Calculated properties

* Sc3RhNi2 (P4/mmm): DFT-PBEsol bulk elastic modulus 129 GPa
* CdHg2Zn2Te5 (C2): Stillinger-Weber (force field) bulk elastic modulus 47 GPa
* Ag2SiTe3 (Cmc2_1): PET-OMat-S (machine-learned potential) bulk elastic modulus 38 GPa
* Rh4Pt5 (I4/mmm): PET-MAD-S 1.6 (machine-learned potential) bulk elastic modulus 235 GPa
* SrCuAsF (P4/nmm): PET-MAD-S 1.6 (machine-learned potential) bulk elastic modulus 69 GPa
* stannite Ag2ZnSnS4: DFT-PBEsol bulk elastic modulus 66 GPa
* Sc3Ag3TeSe5 (P31m): DFT-r2SCAN bulk elastic modulus 66 GPa
* SnGe4 (I4_1/a): DFT-PBEsol bulk elastic modulus 60 GPa
* Cu11Al (P-62m): SevenNet-0 (machine-learned potential) bulk elastic modulus 136 GPa
* CdHgZn2Se4 (Pm): PET-MAD-S 1.6 (machine-learned potential) bulk elastic modulus 53 GPa
* Au8CdInSb6 (Immm): PET-OMat-S (machine-learned potential) bulk elastic modulus 70 GPa
* La3Ir7Rh2 (R-3m): MACE-MPA-0 (machine-learned potential) bulk elastic modulus 180 GPa
* Rb2Cd2OSe2 (C2/m): MACE-MPA-0 (machine-learned potential) bulk elastic modulus 22 GPa
* CaPt2In (P6_3/mmc): SevenNet-0 (machine-learned potential) bulk elastic modulus 86 GPa
* La2Ag2O5 (C2/m): SevenNet-0 (machine-learned potential) bulk elastic modulus 78 GPa
* Fe2PdPtTe8 (C2/m): SevenNet-0 (machine-learned potential) bulk elastic modulus 44 GPa
* KAgSe (P4/nmm): DFT-r2SCAN bulk elastic modulus 32 GPa
* Zn2CdIn3P3Se3 (Cm): PET-MAD-S 1.6 (machine-learned potential) bulk elastic modulus 59 GPa
* ScMo2AlIn3 (Fmm2): DFT-PBEsol bulk elastic modulus 128 GPa
* LaAuCu2 (R3m): MACE-MPA-0 (machine-learned potential) bulk elastic modulus 79 GPa
* Ta5Pt (Cmmm): DFT-PBEsol bulk elastic modulus 229 GPa
* Nb2GaN (P6_3/mmc): PET-OMAD-S (machine-learned potential) bulk elastic modulus 181 GPa
* FeNi3Ga12 (Amm2): MACE-MPA-0 (machine-learned potential) bulk elastic modulus 84 GPa
* NbNi3 (P6_3/mmc): DFT-r2SCAN bulk elastic modulus 231 GPa